Simulation summary

Sb6SeTe8, neutral Sb vacancy (next to 1 Se and 5 Te) in a sheet, supercell size: 30 atoms | r²SCAN | thickness t measured between outermost atomic centres 7.461 Å | mean outward relaxation of the nearest neighbours around the defect -0.333 Å | largest displacement of a host atom 2.104 Å
PtTeCl2, neutral Te vacancy in a sheet, supercell size: 32 atoms | r²SCAN | thickness t measured between outermost atomic centres 6.553 Å | mean outward relaxation of the nearest neighbours around the defect -0.683 Å | largest displacement of a host atom 2.136 Å
tantalum disulphide, S-site As in a sheet, doped with 4.17% arsenic | r²SCAN | thickness t measured between outermost atomic centres 3.402 Å | ⟨d⟩ from the doped site to its 3 NNs 2.599 Å | relative change in area per atom 0.467 %
HfTiSnS6, neutral antisite Ti on the Hf sublattice in a sheet, supercell size: 36 atoms | PBEsol | thickness t measured between outermost atomic centres 2.905 Å | mean outward relaxation of the nearest neighbours around the defect -0.095 Å | largest displacement of a host atom 0.114 Å
HgPF6Br, Hg-site In in a sheet, doped with 25% indium | PBEsol | thickness t measured between outermost atomic centres 4.642 Å | ⟨d⟩ from the doped site to its 6 NNs 2.312 Å | relative change in area per atom 1.866 %
LiCaCoH6, (110) film, about 9 Å thick, with Br for the outermost H | PBEsol | thickness t measured between outermost atomic centres 11.33 Å | distance from a substituted site to the nearest host atom in the film 2.493 Å
Ta2Te2Se, neutral Se vacancy in a sheet, supercell size: 30 atoms | r²SCAN | thickness t measured between outermost atomic centres 4.295 Å | mean outward relaxation of the nearest neighbours around the defect -0.002 Å | largest displacement of a host atom 0.161 Å
germanium(II) telluride, neutral antisite Ge on the Te sublattice in a sheet, supercell size: 32 atoms | r²SCAN | thickness t measured between outermost atomic centres 1.698 Å | mean outward relaxation of the nearest neighbours around the defect 0.152 Å | largest displacement of a host atom 0.153 Å
sudovikovite (platinum(IV) selenide), freestanding sheet, 4 monolayers | rev-vdW-DF2 (remark: doubtful) | thickness t measured between outermost atomic centres 17.77 Å | average spacing between adjacent layers 5.051 Å
Hf2TiSe6, neutral antisite Hf on the Ti sublattice in a sheet, supercell size: 36 atoms | r²SCAN | thickness t measured between outermost atomic centres 3.145 Å | mean outward relaxation of the nearest neighbours around the defect 0.080 Å | largest displacement of a host atom 0.081 Å
Sn2GeS2Se4, Sn-site Bi in a sheet, doped with 7.14% bismuth | r²SCAN | thickness t measured between outermost atomic centres 3.138 Å | ⟨d⟩ from the doped site to its 6 NNs 2.766 Å | relative change in area per atom 0.538 %
TiMoSe4, As substituting for Se (next to 1 Mo and 2 Ti) in a sheet, 4.17% As | r²SCAN | thickness t measured between outermost atomic centres 3.487 Å | ⟨d⟩ from the doped site to its 3 NNs 2.651 Å | relative change in area per atom -0.712 %
TaSn3S6Se2, neutral S vacancy (site 3 of 6) in a sheet, supercell size: 36 atoms | r²SCAN | thickness t measured between outermost atomic centres 3.509 Å | mean outward relaxation of the nearest neighbours around the defect 0.704 Å | largest displacement of a host atom 0.763 Å
ScBiSb2Se6, neutral Sb vacancy (3-fold site) in a sheet, supercell size: 20 atoms | r²SCAN | thickness t measured between outermost atomic centres 6.651 Å | mean outward relaxation of the nearest neighbours around the defect -0.086 Å | largest displacement of a host atom 0.289 Å
TeSe2, neutral Se vacancy in a sheet, supercell size: 36 atoms | r²SCAN (remark: doubtful: the cells may differ in a second way, such as a distortion that only some of them made, so their differences needn't come from the stated change) | thickness t measured between outermost atomic centres 3.493 Å | largest displacement of a host atom 0.385 Å
TlCO2H, thin (001)-oriented layer, thickness ~9 Å, S replacing the outermost O atoms | PBEsol | thickness t measured between outermost atomic centres 8.521 Å | distance from a substituted site to the nearest host atom in the film 1.696 Å
HgPH3 (space group P21/m), freestanding sheet, 1-layer slab | r2SCAN+rVV10 | thickness t measured between outermost atomic centres 4.484 Å | lattice parameter along the a axis 4.164 Å | unit-cell parameter b 7.296 Å
astatine, substitutional Te in a sheet, 1/32 substitution | r²SCAN | thickness t measured between outermost atomic centres 0.000 Å
InSbSeTe2, neutral Se vacancy in a sheet, 35-atom cell | HSE06 | thickness t measured between outermost atomic centres 7.106 Å | mean outward relaxation of the nearest neighbours around the defect 0.022 Å | largest displacement of a host atom 0.404 Å
BiIn3Te6, neutral Te vacancy (site 4 of 6) in a sheet, supercell size: 40 atoms | r²SCAN | thickness t measured between outermost atomic centres 10.64 Å | mean outward relaxation of the nearest neighbours around the defect -0.167 Å | largest displacement of a host atom 0.883 Å
titanium(II) bromide, Ti-site vanadium in a sheet, doped with 8.33% vanadium | PBEsol | thickness t measured between outermost atomic centres 3.764 Å | ⟨d⟩ from the doped site to its 8 NNs 2.627 Å | relative change in area per atom -0.138 %